Calculated properties

According to r2SCAN molecular dynamics, the recoil ejection of Si from the surface of bare Si0.5Ge0.5(100), with buckled dimers (p(2×2)) (kick along the outward normal to the Si atom, which has 2 Si-Si and 1 Si-Ge bonds to the surface and lies 0.94 Å below the highest atom, 1.22 nm² cell at 0 K) (remark: not checked against measurements) has an estimated final outward KE of ejected Si following a recoil of 7.013 eV of 0.14 eV and an estimated final outward KE of ejected Si following a recoil of 9.081 eV of 2.46 eV.